Simulation summary

ordered AlSe0.5S0.5 (R3m) by DFT (LDA) (remark: without LO-TO splitting) -> highest zone-center phonon frequency 475 cm-1
K2TiF6 (P-3m1), +3% shear strain between [11-20] and [1-100] by DFT-PBE (remark: doubtful) -> hole mass (harmonic mean over directions) 6.737 m_e
vacancy-ordered double perovskite Br6Rb2Sn (Fm-3m), -0.5% biaxial strain in the (110) plane by PET-OMat-S+D3(BJ) (machine-learned potential) -> energy relative to the unstrained cell 0.155 meV/atom, mean in-plane stress, positive in tension -0.143 GPa
CoMn2O6Sr (C2/m) by DFT (r2SCAN) -> net magnetic moment 0.70 μB/atom